First-principles data

Q: What does DFT (PBEsol) give for ZrTaNb in P3m1?
A: The C13 is 115.4 GPa, the C33 is 213.0 GPa, the C44 is 46.00 GPa, the ν_H is 0.387, the aggregate compressional wave velocity V_P is 4.336 km s⁻¹ and the speed of sound (shear waves, polycrystal) is 1.862 km s⁻¹.